Simulation summary

According to rev-vdW-DF2, C2Cl4N3P [Cmcm, orthorhombic] (+0.5% biaxial strain parallel to (001)) has a volume of 19.4 Å³ per atom. At the MACE-MPA-0 (machine-learned potential) level, SnZn3Se3Te [R3m, rhombohedral] shows a volume of 28.1 Å³ per atom. At the r²SCAN level, ZrVGe [I4/mmm, tetragonal] shows a volume of 16.9 Å³ per atom. At the MACE-MPA-0 (machine-learned potential) level, Ga6IrTeSe [P-6, hexagonal] shows a volume of 20.1 Å³ per atom.